DFT results

1. P42/nmc-phase HfO$_{2}$ whose cation sites are 18.8% Eu and whose O sites are 4.69% vacant, the vacancies compensating the dopant, fully relaxed Hf$_{26}$Eu$_{6}$O$_{61}$ supercell, one special quasi-random structure: DFT (PBEsol) (remark: the same calculation in r2SCAN+rVV10 missed its lab check; the polar phase is strongly distorted; a more distorted form of the stress-free polar phase is lower; the tetragonal cell is distorted, and is tetragonal only on average; nearer to cubic than to tetragonal) total energy difference with respect to the polar Pca2_1 polymorph -92.7 meV per formula unit
2. amorphous phase of InGaZnO$_{4}$ (3 K/ps quench), Zn atom (bonded to 5 O; 3.15 Å from the defect) at interstitial H (charge +1; as a hydroxyl; nearest metals Ga at 2.5 Å, In at 2.7 Å, Ga at 2.9 Å, In at 3.1 Å and Zn at 3.1 Å): HSE06 on r²SCAN geometries (remark: such values missed their lab check; a learned potential made the glass) zinc-67 quadrupolar coupling C_Q -14.2 MHz
3. w-AlN, vacancy–Si defect pair (V$_\text{Al}$–Si$_\text{Al}$), total spin moment of 2 μB in the 0 charge state and 1 μB in the -1 charge state: DD-r²SCAN + one-dimensional multiphonon theory with HSE06 coupling (remark: from an extrapolated curve; other routes probably dominate; such values missed their lab check badly, and real capture can be far faster) direct nonradiative multiphonon hole capture cross section at T = 300 K, initial charge state -1 1.3e-21 cm²
4. orthorhombic HfO$_{2}$ (Pca2$_{1}$, orthorhombic), La at the Hf position (La$_\text{Hf}$), charge +2, spin 3/2, about C1 symmetry, nucleus: O with 1 O at 2.08 Å and 4 Hf at 2.20 to 2.32 Å, 6.33 Å from the atom with the most spin: r²SCAN on HSE06 geometries (remark: a lower, rearranged state exists; the ground state is unsure; the defect's images may have set the spin's place; the electron may be partly the host's own; in a test radical the isotropic part was over 25% off the all-electron value) ¹⁷O isotropic hyperfine coupling constant -27.7 MHz, ¹⁷O anisotropic HFCC A$_{aniso}$ (A∥ = A$_{iso}$ + 2A_aniso) -20.6 MHz